First-principles data

* ZrCuInBi (space group P4/nmm), (100) surface, 8.4 Å thick: DFT (PBE) electron work function 3.90 eV